First-principles data

compound  symmetry  case  functional  frequency at 50% cumulative lattice thermal conductivity [cm-1]  frequency at 90% cumulative lattice thermal conductivity [cm-1]
3R-GaSe  -  at 300 K  r2SCAN+rVV10  53  103
Ba3SrCa2Te6  C2/m  at 300 K  r2SCAN+rVV10  42  84
KCrO2  R-3m  at 300 K  r2SCAN+U  144  285
hexagonal La2O2S  P-3m1  at 300 K  r2SCAN  60  132
tetragonal Sr2NiN2  I4/mmm  at 300 K  r2SCAN  85  147
rhombohedral ZnInGaO4  R3m  at 600 K  r2SCAN  63  184
SnTeSe  C2/m  at 600 K  r2SCAN+rVV10  40  87
low-temperature GeS2  Fdd2  at 600 K  r2SCAN+rVV10  31  201